CrLi2O3 [C2/m] was studied in derived from harmonic phonons (r²SCAN+U, with PBEsol+U's Born charges), where its volumetric specific heat at 298 K from r2SCAN+U harmonic phonons equals 3.61 MJ/(m³·K).